First-principles data

| Formula | Space group | System | Functional | Remark | Result |
|---|---|---|---|---|---|
| InI₂ + H⁺ + 2e⁻ channel in the electron ionization of gas-phase InHI₂ | - | - | PBE0-D3(BJ)//ωB97X-D3(BJ) | not checked against measurements | thermochemical threshold energy at 0 K 16.18 eV |
| As substituting for Si at the Σ5 (210)[001] symmetric tilt grain boundary in diamond-cubic Si | - | substituting for Si 3.0 Å from the boundary plane, charge +1, one solute atom per 0.99 nm² | r2SCAN | not checked against measurements; no finite-size charge correction | segregation energy from a substitutional site in bulk Si (negative if bound) 0.01 eV |
| Si0.5Ge0.5(100)-(2×1), with one Cl on each dimer atom | - | one impact of a neutral 25 eV Ar atom, incident along the normal, on a line that passes 0.53 Å from Cl 2.0 Å above the top and 1.22 Å from Ge at the top, slab at 0 K, at the moment of the greatest force on the projectile | PBEsol on r2SCAN geometries | not checked against measurements; one trajectory, not a mean | potential energy (relative to the slab at rest and the projectile far away) 11.86 eV |
| amorphous In-Ga-Zn oxide (In:Ga:Zn = 2:2:1) | - | Ga atom (bonded to 5 O; 3.38 Å from the defect) at interstitial H (charge -1; as a hydroxyl; nearest metals Ga at 2.4 Å, In at 2.6 Å, In at 2.7 Å, In at 3.2 Å and In at 3.2 Å) | r2SCAN | such values missed their lab check; a learned potential made the glass; metals trap two of the electrons, and in HSE06 such forms are almost never as stable as charge +1; includes a lasting rearrangement of the glass | quadrupole coupling C_Q of ⁷¹Ga -11.6 MHz; field-gradient asymmetry η 0.82 |
| amorphous In-Ga-Zn oxide (In:Ga:Zn = 1:1:2) | - | Zn atom (bonded to 4 O at 1.89 to 2.22 Å), defect-free, quenched sample 5 | r2SCAN with semicore states | such values missed their lab check; a learned potential made the glass; the sign means little, as η is near 1 | quadrupole coupling C_Q of ⁶⁷Zn -29.7 MHz |
| gaseous TiCl4(PH3) | - | name: tetrachloro(phosphine)titanium | ωB97M-V without VV10//ωB97X-D3(BJ) | not checked against measurements | mean static electronic polarizability 18.8 Å³ |
| InGaZnO₄ (amorphous, low density, 5.53 g/cm³) | - | Zn atom (neighbours O at 1.88 and 1.98 Å; H at 1.60 Å; nearest metal In at 2.74 Å; 1.6 Å from the defect) at an O vacancy holding one H (charge 0; as H on metal; the missing O was bonded to 2 In, 1 Ga and 1 Zn; nearest metals Zn at 1.6 Å, In at 2.1 Å, In at 2.7 Å, Ga at 3.2 Å and Zn at 3.5 Å) | LAK on r2SCAN geometries | a learned potential made the glass; this form is never the stable one in HSE06 | net s spin on the atom (in its PAW sphere) -0.016 electrons; net p spin on the atom (in its PAW sphere) 0.016 electrons; net d spin on the atom (in its PAW sphere) 0.049 electrons |
| wurtzite AlN with B on 4.17% of the cation sites and Lu on 4.17% of the cation sites | - | stress-free, one quasi-random Al44B2Lu2N48 cell | r2SCAN+rVV10 | - | mean Born effective charge of N (perpendicular to c) -2.55 e; mean Born effective charge of N (along c) -2.70 e |
| SiO₂(101) (α-cristobalite, single SiOH: 4.9 nm⁻²) | - | N atom (in a molecule with no bond to the surface; bonded to H, N and C; donating an H bond to O) of intact adsorbed benzotriazole, coverage 0.61 per nm² | HSE06 ΔSCF on r2SCAN+rVV10 geometries | its lab check passed, but had no case like this | core-level N 1s binding energy (from the vacuum level of the adsorbate-free surface, calibrated to one measured line) 406.80 eV |
| clean (0001) facet of Ru | - | bis(ethylcyclopentadienyl)ruthenium adsorbed on a full inhibitor layer of N,N-dimethylaniline (bound by PhNMe2 → C8H10N* + ½ H2; 1.9 per nm²), less one molecule per cell,, 1.57 nm² cell | optB88-vdW//r2SCAN+rVV10 | not checked against measurements | molecular adsorption energy (negative if bound) -1.12 eV |
| an isolated pair of neutral He and V atoms | - | lowest electronic state found, relative to the separate atoms | scalar-relativistic CCSD(T) | not checked against measurements | interaction energy (0.05 Å apart) 9301.0 eV; interaction energy (0.1 Å apart) 3508.7 eV; interaction energy (0.125 Å apart) 2480.8 eV; interaction energy (0.15 Å apart) 1847.9 eV; interaction energy (0.2 Å apart) 1125.7 eV; interaction energy (0.25 Å apart) 730.2 eV |
| a-HfO₂ with OH coverage of 6.7 nm⁻² | - | surface O atom (bonded to 3 Hf; 3.9 Å below the adsorbate-free surface's top heavy atom) beside reacted Si(nPr)Cl3 (split into C3H7Cl2Si (on O) and Cl (on Hf)), coverage 0.84 per nm² | r2SCAN on r2SCAN+rVV10 geometries | one small patch, and a learned potential made the glass; other products may be lower | Bader charge of O (ground state) -1.27 e; Bader charge of O (with the core hole, counting its charge) -0.78 e |
| single Pt adatom on suspended graphene containing a divacancy with its 4 edge atoms alternately replaced by N and O | - | at the transition state for passing through | r2SCAN+rVV10 | - | distance from the sheet's mid-plane 1.15 Å; Bader charge of Pt 0.40 e; shortest Pt-N distance 2.03 Å; deformation energy of the sheet 1.13 eV |
| tantalum nitride TaN | P6̄m2 | C interstitial, most stable site, C taken from diamond | PBEsol on rescaled r2SCAN geometries | not checked against measurements | solution energy (without zero-point energy) 5.72 eV |
| the aqueous cleavage of the Si-O bond of Si(OSiH3)F2-OSiH3 (a cluster model of SiO2) by acetic acid | - | 3 further explicit waters, etchant at 1 mol/L, associative path | ωB97M-V/SMD//B3LYP-D4 | this method missed its lab check | Gibbs energy of the reactant complex relative to the separated reactants (25 °C) 26.9 kJ/mol; Gibbs energy of the intermediate relative to the separated reactants (adduct, 25 °C) 49.2 kJ/mol; Gibbs energy of the second transition state relative to the separated reactants (Si-O breaks and 2 H transfers, 25 °C) 77.1 kJ/mol; Gibbs energy of the product complex relative to the separated reactants (25 °C) 65.2 kJ/mol |
| TaB2 | P6/mmm | Co migration by the vacancy mechanism, on Ta's site, paired with a vacancy of Ta | RPBE on r2SCAN geometries | the same calculation in r2SCAN missed its lab check; an upper bound | activation energy of diffusion at a fixed vacancy concentration 4.67 eV |